First-principles data

Calculations on a neutral O interstitial in CrAu12In3 (space group P4/mmm) (32-atom cell, from the pure elements) with PBEsol yield a formation energy of 0.39 eV. With PET-OMat-S (machine-learned potential), we obtain for a neutral Ni vacancy in TiPd6Ni (space group P4/mmm) (32-atom cell, from the pure elements) a formation energy of 0.83 eV. Calculations on neutral antisite Pd on the In sublattice (4-fold site) in Ba-Pd-Zn-In compound Ba2Pd4ZnIn3 (space group C222) (relative to the pure elements, supercell of 30 atoms) with HSE06 (remark: doubtful: it includes the strain energy of another functional's geometry) yield a formation energy of 0.35 eV. Calculations on neutral antisite Ag on the Zr sublattice in Zr-Pd-Ag compound ZrPd5Ag2 (space group I4/mmm) (relative to the pure elements, supercell of 32 atoms) with r2SCAN yield a formation energy of 3.01 eV. Calculations on neutral interstitial B in Sc-Zr-Ga compound Sc2ZrGa9 (space group P4/mmm) (relative to the pure elements, supercell of 48 atoms) with LDA (remark: doubtful: it includes the strain energy of another functional's geometry) yield a formation energy of 1.70 eV. With PBEsol, we obtain for a neutral Pt vacancy (next to 8 Pt, 2 Ti and 2 Y) in YTiPt6 (space group P4/mmm) (32-atom cell, from the pure elements) a formation energy of 2.19 eV. Calculations on a neutral As vacancy (6-fold site) in scandium rhodium arsenide (ScRh6As4) (space group P-6m2) (relative to the pure elements, supercell of 33 atoms) with LDA (remark: doubtful: it includes the strain energy of another functional's geometry) yield a formation energy of 2.68 eV. With rVV10, we obtain for neutral antisite Te on the Mo sublattice (site 1 of 3) in TaMo3Se6Te2 (space group Cm) (relative to the pure elements, supercell of 24 atoms) a formation energy of 3.69 eV. With r2SCAN, we obtain for a neutral As vacancy in cubic Yb4As3 (28-atom cell, As-rich growth conditions) a formation energy of 1.02 eV. With r2SCAN, we obtain for a neutral Sr interstitial in Ba4SrCa3 (space group P4/mmm) (32-atom cell, from the pure elements) a formation energy of 1.13 eV. Calculations on a neutral As vacancy in BaGeAs2O8 (space group C2/m) (relative to the pure elements, supercell of 36 atoms) with MACE-MPA-0 (machine-learned potential) yield a formation energy of 8.42 eV. With LDA, we obtain for neutral antisite Cu on the Sc sublattice in Ca-Sc-Cu compound CaSc2Cu9 (space group C2/m) (relative to the pure elements, supercell of 36 atoms) (remark: doubtful: it includes the strain energy of another functional's geometry) a formation energy of 1.18 eV. With optB88-vdW, we obtain for a neutral Se vacancy in zinc tin selenide (Zn2SnSe4) (space group P-42m) (relative to the pure elements, supercell of 28 atoms) (remark: doubtful: it includes the strain energy of another functional's geometry) a formation energy of 1.51 eV. With r2SCAN+SOC, we obtain for neutral antisite Mg on the Ga sublattice in Mg-Pd-Ga compound MgPdGa (space group P-6m2) (relative to the pure elements, supercell of 36 atoms) a formation energy of 0.32 eV. With vdW-DF2, we obtain for a neutral As self-interstitial in sodium beryllium arsenide (NaBeAs) (space group P6_3/mmc) (relative to the pure elements, supercell of 54 atoms) (remark: doubtful: it includes the strain energy of another functional's geometry) a formation energy of 2.26 eV. Calculations on neutral antisite Al on the Cu sublattice in Heusler ScCu2Al (relative to the pure elements, supercell of 32 atoms) with PBEsol yield a formation energy of 0.27 eV. With r2SCAN, we obtain for neutral antisite Ni on the Sb sublattice (4-fold site) in lanthanum palladium nickel antimonide (La2PdNi4Sb3) (space group P-4m2) (relative to the pure elements, supercell of 30 atoms) a formation energy of 2.83 eV. Calculations on a neutral F vacancy in palladium silver fluoride (PdAg2F6) (space group P-31m) (relative to the pure elements, supercell of 27 atoms) with SCAN (remark: doubtful: it includes the strain energy of another functional's geometry) yield a formation energy of 2.90 eV. Calculations on a neutral Au vacancy in nickel gold indium antimonide (Ni2AuInSb) (space group P3m1) (relative to the pure elements, supercell of 45 atoms) with PET-OMat-S (machine-learned potential) yield a formation energy of 0.66 eV. Calculations on a neutral C vacancy (next to 4 Si) in MoSi2C3 (space group P6_3mc) (relative to the pure elements, supercell of 48 atoms) with LDA (remark: doubtful: it includes the strain energy of another functional's geometry) yield a formation energy of 2.09 eV. With LDA, we obtain for neutral antisite N on the Ga sublattice (site 1 of 3) in Ga3SiCN3 (space group Pm) (relative to the pure elements, supercell of 32 atoms) (remark: doubtful: it includes the strain energy of another functional's geometry) a formation energy of 5.94 eV. Calculations on a neutral Ni vacancy in rubidium nickel oxide (Rb4NiO4) (space group C2/m) (relative to the pure elements, supercell of 36 atoms) with PBEsol (remark: doubtful) yield a formation energy of 5.42 eV. With LDA, we obtain for a neutral Si vacancy in ordered Mg0.5Zn1.5SiO4 (space group C2) (relative to the pure elements, supercell of 28 atoms) (remark: doubtful: it includes the strain energy of another functional's geometry) a formation energy of 15.73 eV. With HSE06, we obtain for a neutral O vacancy (site 1 of 4) in rubidium lithium cadmium oxide (RbLiCd3O4) (space group Cm) (relative to the pure elements, supercell of 27 atoms) (remark: doubtful: it includes the strain energy of another functional's geometry) a formation energy of 2.91 eV. With r2SCAN, we obtain for neutral antisite Si on the Pd sublattice in calcium palladium silicide (Ca2Pd2Si) (space group Fdd2) (relative to the pure elements, supercell of 30 atoms) a formation energy of 1.12 eV. With PBEsol, we obtain for neutral interstitial He in Ta-Mo compound Ta13Mo3 (space group Amm2) (32-atom cell, Ta-rich growth conditions) a formation energy of 3.44 eV. Calculations on neutral antisite Ga on the Zn sublattice (8-fold site) in Ca-Zn-In-Ga compound Ca2Zn3InGa4 (space group P-4m2) (relative to the pure elements, supercell of 30 atoms) with r2SCAN yield a formation energy of -0.06 eV. With WC, we obtain for a neutral O vacancy (site 1 of 3) in MgSO4 (space group Pmn21) (24-atom cell, from the pure elements) (remark: doubtful: it includes the strain energy of another functional's geometry) a formation energy of 2.73 eV. Calculations on a neutral Se vacancy (site 3 of 3) in scandium tin selenide (Sc6SnSe5) (space group C2/m) (relative to the pure elements, supercell of 36 atoms) with r2SCAN yield a formation energy of 4.16 eV. With HSE06, we obtain for a neutral Ru vacancy in titanium ruthenium germanide (TiRuGe) (space group Pnma) (relative to the pure elements, supercell of 24 atoms) (remark: doubtful: it includes the strain energy of another functional's geometry) a formation energy of 2.35 eV. With PBEsol, we obtain for a neutral vanadium self-interstitial in strontium vanadium zinc fluoride (SrVZnF6) (space group P312) (relative to the pure elements, supercell of 27 atoms) a formation energy of 2.97 eV. Calculations on a neutral Y vacancy in K2YScTe4 (space group P2/m) (32-atom cell, from the pure elements) with PBEsol (remark: doubtful) yield a formation energy of 6.33 eV.